Within PBEsol on HSE06 geometries, the Va_N-Mn_Ga associate in hexagonal gallium nitride (charge -1, spin 2, about C1 symmetry, nucleus: Ga with 4 N at 1.92 to 1.96 Å, 5.36 Å from the atom with the most spin) (remark: may be spin-contaminated; the isotropic part lacks core polarization) is found to have an A_iso(⁶⁹Ga) of -12.7 MHz and an axial hyperfine coupling constant b of ⁶⁹Ga (with A∥ = a + 2b) of -0.24 MHz.
The Au_Ga defect in zinc blende gallium arsenide (F-43m) (charge +1, spin 3/2, about C3v symmetry, nucleus: Ga with 4 As at 2.45 to 2.46 Å, 4.03 Å from the atom with the most spin, mean of 6 alike) was studied in r²SCAN on HSE06 geometries (remark: the ground state is unsure; the isotropic part lacks core polarization; in a test radical the isotropic part was over 25% off the all-electron value), where its A_iso(⁶⁹Ga) equals -6.74 MHz and its axial hyperfine coupling constant b of ⁶⁹Ga (with A∥ = a + 2b) equals 1.75 MHz.
The Li_i-N_O associate in monoclinic gallium oxide (charge +1, spin 1/2, on the O site with 3 Ga at a mean 1.87 Å, about C1 symmetry, nucleus: Ga with 3 O at 1.84 to 1.87 Å and 1 N at 1.89 Å, 1.89 Å from the atom with the most spin) was studied in DD-PBE0 on HSE06 geometries (remark: the isotropic part lacks core polarization), where its A_iso(⁶⁹Ga) equals -125 MHz and its axial hyperfine coupling constant b of ⁶⁹Ga (with A∥ = a + 2b) equals 2.96 MHz.
Mg on Ga's site next to a vacancy of P in zinc-blende GaP (F-43m) (charge +1, spin 1/2, about C3v symmetry, nucleus: Ga with 4 P at 2.36 to 2.39 Å, 3.67 Å from the atom with the most spin, mean of 3 alike) was studied in HSE06 (remark: this charge is never the stable one; the isotropic part lacks core polarization), where its A_iso(⁶⁹Ga) equals 13.0 MHz and its axial hyperfine coupling constant b of ⁶⁹Ga (with A∥ = a + 2b) equals 1.57 MHz.